Calculated properties

| compound | case | method | remark | result |
|---|---|---|---|---|
| bare Mo(110) | ordered monolayer of the phosphonic acid C11H23O3P (R-PO(OH)2 → RPO3H* + ½ H2, R = undec-10-enyl), 3.58 molecules per nm², 1 per cell | rev-vdW-DF2 | - | number of gauche bonds in the tails 0 per cell; mean number of bonds to the surface 3 per molecule; mean bond length from the molecule's O to the surface's Mo 2.25 Å |
| (111) face of bare copper | ordered monolayer of the phosphonic acid C8H19O3P (R-PO(OH)2 → RPO3* + H2, R = octyl), 4.55 molecules per nm², 1 per cell | rev-vdW-DF2 | - | number of gauche bonds in the tails 0 per cell; mean number of bonds to the surface 6 per molecule; mean bond length from the molecule's O to the surface's Cu 2.10 Å |
| α-quartz SiO2(0001) with 9.7 geminal silanols per nm² | ordered monolayer of the aminosilane C15H35NOSi (O-H* + R-SiMe2(NMe2) → O-SiMe2R* + HNMe2, R = 11-hydroxyundecyl), 3.25 molecules per nm², 2 per cell | rev-vdW-DF2 | - | number of gauche bonds in the tails 0 per cell; mean number of bonds to the surface 1 per molecule; mean bond length from the molecule's Si to the surface's O 1.69 Å |
| clean monoclinic ZrO2(-111) | ordered monolayer of the thiol C10H5F17S (R-SH → RS* + H*, R = 1H,1H,2H,2H-perfluorodecyl, H* on a surface anion), 3.38 molecules per nm², 3 per cell | rev-vdW-DF2 | protons moved, so the layer isn't quite the equation's product | number of gauche bonds in the tails 0 per cell; mean number of bonds to the surface 1.67 per molecule; mean bond length from the molecule's S to the surface's Zr 2.83 Å |
| clean monoclinic HfO2(001) | ordered monolayer of the thiol C12H26S (R-SH → RS* + H*, R = dodecyl, H* on a surface anion), 2.53 molecules per nm², 2 per cell | rev-vdW-DF2 | includes a rearrangement of the surface | number of gauche bonds in the tails 0 per cell; mean number of bonds to the surface 1.5 per molecule; mean bond length from the molecule's S to the surface's Hf 2.65 Å |
| clean (100) facet of TiN | ordered monolayer of the phosphonic acid C11H25O3P (R-PO(OH)2 → RPO3H* + ½ H2, R = undecyl), 3.74 molecules per nm², 1 per cell | rev-vdW-DF2 | - | number of gauche bonds in the tails 0 per cell; mean number of bonds to the surface 2 per molecule; mean bond length from the molecule's O to the surface's Ti 2.08 Å |
| bare (101) surface of anatase TiO2 | ordered monolayer of the alcohol C4H10O (R-OH → RO* + H*, R = butyl, H* on a surface anion), 3.45 molecules per nm², 2 per cell | rev-vdW-DF2 | protons moved, so the layer isn't quite the equation's product | number of gauche bonds in the tails 0 per cell; mean number of bonds to the surface 1 per molecule; mean bond length from the molecule's O to the surface's Ti 2.25 Å |
| OH-terminated α-Al2O3(0001) with a bridging OH density of 15.3 nm⁻² | ordered monolayer of the silanetriol C10H7F17O3Si (O-H* + R-Si(OH)3 → O-Si(OH)2R* + H2O, R = 1H,1H,2H,2H-perfluorodecyl), 2.56 molecules per nm², 1 per cell | rev-vdW-DF2 | the silanes aren't cross-linked | number of gauche bonds in the tails 0 per cell; mean number of bonds to the surface 1 per molecule; bond length from the molecule's Si to the surface's O 1.64 Å |
| Si(111):H (1 H per topmost Si) | ordered monolayer of the alkene C20H40 (Si-H* + R-CH=CH2 → Si-CH2CH2R*, R = octadecyl), 3.91 molecules per nm², 2 per cell | rev-vdW-DF2 | - | number of gauche bonds in the tails 0 per cell; mean number of bonds to the surface 1 per molecule; mean bond length from the molecule's C to the surface's Si 1.92 Å |
| bare Ru(0001) | ordered monolayer of the carboxylic acid C12H24O3 (R-COOH → RCOO* + ½ H2, R = 11-hydroxyundecyl), 5.29 molecules per nm², 1 per cell | rev-vdW-DF2 | - | number of gauche bonds in the tails 0 per cell; mean number of bonds to the surface 2 per molecule; mean bond length from the molecule's O to the surface's Ru 2.10 Å |
| clean (111) facet of Cu2O | ordered monolayer of the sulfonic acid C18H38O3S (R-SO3H → RSO3* + H*, R = octadecyl, H* on a surface anion), 4.84 molecules per nm², 3 per cell | rev-vdW-DF2 | a non-stoichiometric surface may be more stable; not every molecule is bonded to the surface; protons moved, so the layer isn't quite the equation's product; includes a rearrangement of the surface | number of gauche bonds in the tails 0 per cell; mean number of bonds to the surface 0.67 per molecule; mean bond length from the molecule's O to the surface's Cu 1.89 Å |
| (110) face of bare tungsten | ordered monolayer of the alkyne C12H5F17 (R-C≡CH → RCC* + ½ H2, R = 1H,1H,2H,2H-perfluorodecyl), 3.54 molecules per nm², 1 per cell | rev-vdW-DF2 | - | number of gauche bonds in the tails 0 per cell; mean number of bonds to the surface 6 per molecule; mean bond length from the molecule's C to the surface's W 2.21 Å |